First-principles data

crystal & system & functional & remark & Arrhenius activation energy of the reaction from the adsorbed state (250 °C) [eV] & log10 of the rate constant of the reaction from the adsorbed state in s⁻¹ (250 °C) & log10 of the reverse rate constant in s⁻¹ (250 °C) & log10 of the reaction probability per collision (250 °C) \\
\hline
TiN(111):F (one F in each N site of the next layer to grow) & reaction F* + HfCp(NMe2)3 → NMe2* + Hf(C5H5)F(NMe2)2 (HfCp(NMe2)3 = (cyclopentadienyl)tris(dimethylamido)hafnium), A = 0.93 nm², P = 10 Pa & transition-state theory on optB88-vdW//r2SCAN+rVV10 & r2SCAN+rVV10 missed its lab check on sticking probabilities; a lower path may exist; a structure isn't fully relaxed; crowded by its periodic images & 2.57 & -15.5 & -9.0 & -26.4 \\
bare W(110) surface & reaction Y(MeCp)3 → C18H20Y* + H* (by C-H scission; Y(MeCp)3 = tris(methylcyclopentadienyl)yttrium) at a full inhibitor layer of aniline (bound by aniline → C6H6N* + ½ H2; 2.7 per nm²), less one molecule per cell,, A = 1.48 nm², P = 10 Pa & transition-state theory on optB88-vdW//r2SCAN+rVV10 & not checked against measurements; an unconfirmed saddle; with estimated vibrations & 0.49 & 8.4 & 5.7 & 0.0 \\